At the transition-state theory on rev-vdW-DF2//r2SCAN+rVV10 level, tetrakis(dimethylamido)hafnium adsorbed on a full inhibitor layer of trichloro(propyl)silane (bound by Si(nPr)Cl3 → SiC3H7* + 3 Cl*; 1.3 per nm²) on bare W(110) slab (in-plane cell area 1.48 nm²) (remark: not checked against measurements; the inhibitors move aside, over an unknown barrier; with estimated vibrations) shows an activation energy for molecular desorption from the Arrhenius equation at 250 °C of 1.24 eV, a log10 of the rate coefficient for molecular desorption in s⁻¹ at 150 °C of 8.9 and a log10 of the rate coefficient for molecular desorption in s⁻¹ at 250 °C of 11.7.
At the RPBE//rev-vdW-DF2 level, CH3CHCH* dissociation into CH3CCH* and H* on the Si-terminated C49-TiSi2(021) surface (a < c < b) shows an intrinsic activation energy of the surface step, from the adsorbed reactant of 1.20 eV.
At the r2SCAN meta-GGA level, Al-doped polar orthorhombic HfO2 (Pca2₁) with Al on 6.25% of cation sites and charge-compensating vacancies on 1.56% of O sites (film orientation (111), biaxial strain -2%, one Hf30Al2O63 SQS, switching path: uniform, via tetragonal) (remark: the same calculation in r2SCAN+rVV10 missed its lab check; the polar phase is strongly distorted; the tetragonal structure is distorted; real films switch at far lower fields) shows a forward intrinsic coercive field (maximum-slope estimate from the switching path) of 21.9 MV/cm and an E_c (intrinsic, max. path slope, backward) of 7.5 MV/cm.
According to r2SCAN+rVV10//rev-vdW-DF2, CH3CH2CH2 adsorbed on Si-terminated tetragonal WSi2(112) (remark: the same calculation in rev-vdW-DF2 missed its lab check) has a formation energy referenced to gas-phase CH4 and H2 of 0.82 eV.
At the CCSD(T)//ωB97X-D3(BJ) level, the reaction POBr3(g) → PBr3(g) + O(g) (remark: not checked against measurements) shows a bond dissociation energy at 0 K of 5.08 eV.
According to PBEsol ΔSCF on r2SCAN+rVV10 geometries, a surface Si atom (bonded to 3 Si, and to F of the adsorbate; 0.3 Å below the adsorbate-free surface's top heavy atom) beside reacted HF (split into F (on Si) and H (on Si)) on bare Si(100), with buckled dimers (p(2×2)) (coverage 0.85 per nm²) (remark: other products may be lower) has a binding energy E_b of the silicon 2p3/2 level with respect to the vacuum level of the surface without adsorbates (calibrated to one measured line) of 105.52 eV and a Si 2p3/2 binding energy shift relative to the substrate peak of 1.18 eV.
According to PBE0-D3(BJ)//ωB97X-D3(BJ), the gas-phase dissociative ionization e⁻ + AuMe(PH3) → Au(PH3)⁺ + CH3 + 2 e⁻ (remark: not checked against measurements) has a 0 K thermochemical limit for the reaction of 9.71 eV.
According to r2SCAN on HSE06 geometries, a vacancy of Zn next to interstitial H in InGaZnO4 (P2/m) (Ga and Zn ordered in rows, charge 0, spin 1/2, about C1 symmetry, nucleus: O with 1 Ga at 1.94 Å and 3 In at 2.21 to 2.23 Å, 2.67 Å from the atom with the most spin) (remark: this charge is never the stable one) has an e²qQ/h for ¹⁷O of -1.44 MHz and a Voronoi spin population of the atom of 0.046 electrons.
At the HSE06 on r2SCAN geometries level, an O atom (bonded to 2 In and 2 Zn; 3.13 Å from the defect) at interstitial H (charge -1; as a hydroxyl; nearest metals Zn at 2.4 Å, In at 2.6 Å, In at 2.7 Å, In at 2.7 Å and In at 2.8 Å) in non-crystalline In–Ga–Zn oxide with [In]:[Ga]:[Zn] = 5:1:3 (remark: such values missed their lab check; a learned potential made the glass; it may ionize in a larger cell; metals trap two of the electrons, and in HSE06 such forms are almost never as stable as charge +1) shows a nuclear quadrupole coupling constant C_Q of ¹⁷O of -2.82 MHz.
According to DFT-LDA, α-PbO2-type TiO2 with 2 Mg for Ti and 2 O vacancies in 8 formula units (lowest arrangement found, stress-free) (remark: the same calculation in r2SCAN+rVV10 missed its lab check; the rutile cell is probably only metastable; the α-PbO2-type cell is probably only metastable; the α-PbO2-type cell is partly reconstructed; these methods wrongly put other TiO2 phases below rutile; the α-PbO2-type cell's phonons weren't tested) has a relative phase energy E − E(rutile) of -81.7 meV per formula unit.
At the ωB97M-V/C-PCM//B3LYP-D4 level, the aqueous cleavage of the Si-H bond of SiH(SiH3)2-H (a cluster model of silicon) by F⁻ with NH4⁺ (3 extra explicit H2O, [preassociated etchant] = 1 M, associative mechanism) (remark: this method missed its lab check) shows a complexation free energy at 25 °C (reactant complex minus separated reactants) of 35.6 kJ/mol, a Gibbs free energy of the first transition state (Si-F bond formation) relative to the separated reactants at 25 °C of 68.6 kJ/mol, a ΔG of the adduct intermediate with respect to the separate reactants at 25 °C of 60.6 kJ/mol, a free energy of the Si–H cleavage/H-transfer transition state TS2 at 25 °C relative to the reactants at infinite separation of 103.8 kJ/mol and a ΔG_PC relative to isolated reactants (T = 25 °C) of -9.0 kJ/mol.
According to a collision-limit estimate on r2SCAN-D4//PBE0-D3(BJ), the gas-phase reaction VI4 → VI3 + I (remark: not checked against measurements) has an upper-bound log10 k(p→∞) at 200 °C, with k in s⁻¹ of -4.9, an upper-bound log10 k(p→∞) at 300 °C, with k in s⁻¹ of -1.0 and an upper-bound log10 k(p→∞) at 400 °C, with k in s⁻¹ of 1.7.
According to ωB97M-V/SMD//B3LYP-D4, the hydrolysis of the Si–C bond in Si(CH2SiH3)(OH)2-CH2SiH3 (a cluster model of SiC or SiCO) by water in aqueous solution (associative mechanism in pure water, 3 extra explicit H2O, alternative to the lowest-energy path found) (remark: this method missed its lab check) has a ΔG‡(25 °C, largest rise from reactants or any earlier minimum) of 189.7 kJ/mol.
At the DFT (PBEsol) level, Rh65Al35 with an amorphous structure (melt-quench model) (remark: a learned potential made the glass) shows a DOS at the Fermi level of 0.84 states/(eV atom).
According to r2SCAN meta-GGA, the metal with the most spin at an O vacancy holding one H (charge 0; with one electron trapped on metals) in non-crystalline In–Ga–Zn oxide with [In]:[Ga]:[Zn] = 5:1:6 (remark: not checked against measurements; a learned potential made the glass; this method's Ga and In couplings were 30 to 70% too small in two measured radicals; the isotropic part lacks core polarization; such forms are almost never the stable ones; some sites may ionize in a larger cell; some sites aren't minima in HSE06) has an isotropic ¹¹⁵In hyperfine coupling (mean over 4 sites where that is In) of 2973 MHz, an isotropic hyperfine coupling constant (hfcc) of indium-115, minimum for the 4 sites in which that atom is indium of 1744 MHz, a highest ¹¹⁵In Fermi contact hyperfine coupling over 4 sites where the metal in question is In of 4655 MHz and a scatter (1σ) of the isotropic ¹¹⁵In hyperfine coupling (over 4 sites where that is In) of 1218 MHz.
According to rev-vdW-DF2, the reaction Mo(CO)2* → Mo(CO)* + CO* on Si-terminated hexagonal MoSi2(10-11) (remark: this method missed its lab check; the surface itself rearranges; only an estimate, as no saddle converged) has an intrinsic activation energy of the surface step, from the adsorbed reactant of 0.77 eV.
According to HISS, a H interstitial complexed with a F-on-O substitution in monoclinic HfO2 (P21/c) (O site with 4 Hf ligands, mean bond length 2.20 Å, net spin moment 1 μB when the charge is -1 and 0 μB when it is -2, metastable geometry at charge -1) (remark: it has rearranged away from the named sites; one charge is never the lowest (negative U); this method missed its lab check) has a double acceptor level (1-/2-) above E_v of 5.98 eV and a double acceptor level (1-/2-) below E_c of 0.60 eV.
According to harmonic transition-state theory on optB88-vdW//rev-vdW-DF2, on Ru(0001), the step Ru(cyclo-C(CHCH3)CHCHCHCHCH)(CH2CHCHCH2)(a) → Ru(CH2CHCHCH2)(a) + cyclo-C(CHCH3)CHCHCHCHCH(a) (remark: the same calculation in rev-vdW-DF2 missed its lab check on barriers; the saddle has no imaginary mode on a rigid slab; the barrier may be too low, as DFT didn't follow the whole path) has a log10 k_fwd (s⁻¹) at 200 °C of 8.5, a log10 k_fwd (s⁻¹) at 300 °C of 9.3, a log10 k_fwd (s⁻¹) at 400 °C of 9.9 and a log₁₀(k_−1/s⁻¹), reverse step, per site with θ = 1 for each reacting adsorbate, T = 300 °C of 6.2.
According to r2SCAN+rVV10, Cu(100) with 25% of its top-layer atoms replaced by In (remark: the added element's arrangement is assumed) has a work function of 4.52 eV.
At the r2SCAN with HSE06 band edges level, a Zr-on-Al substitution in Al7BN8 (Cm) (chemically ordered alloy, 4b position with a first shell of 4 N at a mean radius of 1.90 Å, growth most favourable to this defect, μ − μ_element = -1.84 eV for Zr and -1.19 eV for Al) (remark: the host itself is unstable; the chemical potentials are unsure; an unsure finite-size correction; not checked against measurements) shows a formation energy E_f of the defect with charge -4 for a Fermi level at the top of the valence band of 22.91 eV.
At the transition-state theory on optB88-vdW//r2SCAN+rVV10 level, the reaction N-H* + MoCl5 → N-MoCl4* + HCl at a full inhibitor layer of pinacolborane (bound by HBpin + H* → BC6H12O2* + H2; 1.7 per nm²), less one molecule per cell, on amorphous Si3N4 with surface densities of 4.3 NH2 and 4.3 NH per nm² (1.16 nm² surface unit cell, gas-phase pressure of 10 Pa) (remark: not checked against measurements; its edge-sharing tetrahedra may be unusually reactive; one patch of a glass that a learned potential made; the slab has a lower form; with estimated vibrations) shows a log10 of the site-normalized net reaction rate in s⁻¹ at 250 °C, with competing channels neglected of 4.1, a log10 of the site-normalized net reaction rate in s⁻¹ at 400 °C, with competing channels neglected of 4.1 and a log10 of the site-normalized net reaction rate in s⁻¹ at 550 °C, with competing channels neglected of 3.7.
According to CCSD(T)//PBE0-D3(BJ), the gas-phase reaction Cu(NEt2) → CuH + EtN=CHMe (remark: not checked against measurements) has a reaction enthalpy at 298 K of 67.0 kJ/mol.
According to r2SCAN with HSE06 band edges + a hydrogenic model with r2SCAN's band mass, a Cd-on-Ga substitution in GaAs (remark: spin-orbit coupling matters here, and is left out; this method missed its lab check) has an acceptor level (0/1-) above E_v of 0.03 eV and an acceptor level (0/1-) below E_c of 1.33 eV. When GaAs (F-43m) is measured, the defect level above the valence band is 0.0347 eV (for Cd, acceptor, Ga site). When GaAs (zincblende, F-43m) is measured, the defect level above the valence band is 0.035 eV (for Cd, acceptor, Ga site).
At the r2SCAN+rVV10 level, the 180° domain wall on (110) in polar orthorhombic (Pca21) Hf0.5Zr0.5O2 (with the tetragonal pattern reversed and the polar layers in register, cations ordered in planes that alternate along c) (remark: not checked against measurements) shows a domain wall energy of 163.5 mJ/m², a collective domain-wall motion barrier (one step, O crossing the cation plane) of 46.4 mJ/m², a field that removes the barrier for the whole wall to move at 0 K (with oxygen crossing the cation plane) of 5.4 MV/cm, a ΔP across the domain wall (oxygen crossing the cation plane) of 134.4 μC/cm2 and an expansion normal to the domain wall of -7 pm.